formula & space group & theory & remark & energy of mixing ΔE$_{mix}$ (reference states: LiZnPTe$_4$ and LiZnPSe$_4$, both in space group I$\bar{4}$) [meV per atom] \\
\hline
LiPSeTe$_3$Zn & P1 & rev-vdW-DF2 & doubtful: the cell and its end members may not have kept one structure & 1.075 \\
LiZnPTeSe3 & P1 & HSEsol & doubtful: it includes the strain energy of another functional's geometry & 5.795 \\